Q: What does GGA-PBEsol give for In₂Au₃CuIr₂Sc₈ (Pm)?
A: The calculated band gap is 0.00 eV.

Task: estimate the HSE06@PBE result for a 2D form of ordered In₀.₅Ga₀.₅Se (P3m1) (3-layer).
Answer: calculated band gap 1.54 eV